Computed values

When LiAsSe₂ (Cm, no. 8) is calculated with PET-OMAD-S (machine-learned potential), the E_form is -0.6 eV/atom.

We ran PBE on HfTaZr2Nb2N6 (P3m1) (2 + 2 superlattice) and found that its E_form is -1.3 eV/atom.

We ran PET-OMat-S+D3(BJ) (machine-learned potential) on In2AlGaSSe3 (P3m1) (2 + 2 superlattice) and found that its E_form is -0.6 eV/atom.

We ran PW91 on cubic perovskite CsPbF₃ (remark: doubtful: it includes the strain energy of another functional's geometry) and found that its E_form is -2.5 eV/atom.

When an ultrathin sheet of GaCBr is calculated with r2SCAN+D3(BJ) (remark: doubtful: it includes the strain energy of another functional's geometry), the E_form is -0.1 eV/atom.

When an ultrathin sheet of Sb₂Se₂Te is calculated with PBE+D3(BJ), the E_form is -0.2 eV/atom.

When CdMg₃Se₂S₂ (Pm, no. 6) (periodic 2/2 multilayer) is calculated with WC, the E_form is -1.2 eV/atom.

We ran r2SCAN+rVV10 on SnGeSeS (Pm, no. 6) and found that its E_form is -0.4 eV/atom.